First-principles data

formula & symmetry & functional & result \\
\hline
BaMg2Zn2Ge2 & R-3m, No. 166 & r²SCAN & Vzz at the Ba nucleus -2.62 ×10²¹ V/m²; ηQ(Ba) 0.00; Ba quadrupolar coupling constant CQ (absolute value) 15.0 MHz; highest zero-field quadrupole resonance frequency of the Ba nuclei 7.48 MHz; Vzz at the Mg nucleus 0.11 ×10²¹ V/m²; ηQ(Mg) 0.00 \\
Y3PdZn3Ge2 & P-62m, No. 189 & r²SCAN & Vzz at the Zn nucleus -4.53 ×10²¹ V/m²; ηQ(Zn) 0.47; Zn quadrupolar coupling constant CQ (absolute value) 13.4 MHz; highest zero-field quadrupole resonance frequency of the Zn nuclei 3.85 MHz; Vzz at the Ge nucleus -9.39 ×10²¹ V/m²; ηQ(Ge) 0.00 \\
MgZr6N & P-1 & r²SCAN & Vzz at the Mg nucleus -0.78 ×10²¹ V/m²; ηQ(Mg) 0.84; Mg quadrupolar coupling constant CQ (absolute value) 3.76 MHz; highest zero-field quadrupole resonance frequency of the Mg nuclei 1.02 MHz; Vzz at the N nucleus 0.98 ×10²¹ V/m²; ηQ(N) 0.87 \\
C3H5NO2SZn & P2_12_12_1, No. 19 & r2SCAN+rVV10 & Vzz at the N nucleus -5.78 ×10²¹ V/m²; ηQ(N) 0.41; N quadrupolar coupling constant CQ (absolute value) 2.86 MHz; highest zero-field quadrupole resonance frequency of the N nuclei 2.44 MHz; Vzz at the Zn nucleus 5.52 ×10²¹ V/m²; ηQ(Zn) 0.65 \\